Calculated properties

- Cs3Ca2NpSe6 (C2/m, No. 12): r2SCAN+rVV10 mean atoms-in-molecules (AIM) charge on Cs 0.77 e, mean atoms-in-molecules (AIM) charge on Ca 1.50 e, mean atoms-in-molecules (AIM) charge on Np 1.92 e, mean atoms-in-molecules (AIM) charge on Se -1.21 e
- Ta2Rh9Zn (P4/mmm, No. 123): r2SCAN absolute value of the nuclear quadrupole coupling constant of zinc 3.65 MHz, frequency of the uppermost Zn NQR line 1.09 MHz
- Li3Ce3MnSe8 (R-3m): r2SCAN PDOS(E_F) of cerium 5d orbitals per eV per atom of Ce 0.058, PDOS(E_F) of cerium 4f orbitals per eV per atom of Ce 4.41, PDOS(E_F) of manganese 3d orbitals per eV per atom of Mn 0.54, PDOS(E_F) of selenium 4p orbitals per eV per atom of Se 0.20
- Sr3Pd7Ga2 (R-3m, No. 166): r2SCAN modulus of rigidity (G) 38.0 GPa, modulus of elasticity 100 GPa, Poisson's ratio σ 0.32, crystal density 8.14 g/cm^3, inverse volume compressibility 92.3 GPa, universal elastic anisotropy (A_U) 0.31
- SrHfV2O8 (C2/m, No. 12): r2SCAN shifted to the HSE06 gap threshold energy for direct absorption of 1 per micrometer 4.75 eV, computed absorption threshold measured from the band-gap energy 0.14 eV, threshold energy for direct absorption of 10 per micrometer 5.26 eV, optical absorption coefficient for vertical transitions at a wavelength of 589 nm 0.00 per μm, η_max of an ideal 0.5 μm thick solar cell (direct transitions only) 0.0 %
- wurtzite-derived CdGeN2: r2SCAN m*_DOS (electrons) 0.16 m0, effective conduction band density of states (300 K) 1.5e+18 cm^-3, CB1–CB2 separation 2.95 eV, effective mass of holes 1.5 m0, hole DOS effective mass 4.7 m0, effective density of states in the valence band at 300 K 2.6e+20 cm^-3
- Cs2AlP3O10 (P21/c): r2SCAN elastic constant C46 -2.8 GPa
- MgAg2 (Cmcm, No. 63): r2SCAN spectral width of the hyperbolic regime 0.00 eV, average interband dielectric loss factor ε″ over the 800–2500 nm band 30
- CsIO4 (Pnma, No. 62): r2SCAN elastic constant C11 21.5 GPa, elastic constant C12 14.6 GPa, elastic constant C13 8.9 GPa, elastic constant C22 30.8 GPa, elastic constant C23 11.5 GPa, elastic constant C33 31.2 GPa
- ordered Cs0.75Rb0.25Br (Cmmm, No. 65): HSE06 computed direct band gap 5.51 eV, computed energy gap including spin-orbit interaction 5.33 eV, computed minimum vertical band gap in the presence of SOC 5.33 eV
- Zr4Rh12P (Im-3m, No. 229): r2SCAN free-carrier plasma energy without interband screening 4.05 eV, lowest plasmon frequency 10.18 eV, α_s (opaque sample) 42 %, visible light transmittance of a 10 nm film 14 %, average interband dielectric loss factor ε″ over the 800–2500 nm band 34
- C2H4LiNaO5 (P-1, No. 2): r2SCAN+rVV10 formation energy relative to the convex hull 85 meV/atom, cohesive energy (E_coh) 4.54 eV/atom, crystal density 1.76 g/cm^3